r²SCAN run on amorphous Al63Hf37 oxynitride with 41% N (remark: a learned potential made the glass) finished: static dielectric constant = 13.6
r2SCAN with HSE06's shift run on amorphous Te-Si-In (22 at.% Si and 17 at.% In, balance Te) (remark: a learned potential made the glass; this method failed a lab check: Tauc gap, between like materials) finished: computed Tauc gap = 1.14 eV
r²SCAN run on amorphous SiBaON (25.2 at.% Si, 16.1 at.% Ba, 43.5 at.% O and 15.3 at.% N) (remark: a learned potential made the glass) finished: static dielectric constant = 10.8
r2SCAN with HSE06's shift run on amorphous indium gallium tin zinc oxide (Ga/(In+Ga+Sn+Zn) = 0.19, Sn/(In+Ga+Sn+Zn) = 0.18, Zn/(In+Ga+Sn+Zn) = 0.14) (remark: a learned potential made the glass) finished: refractive index at 633 nm = 2.084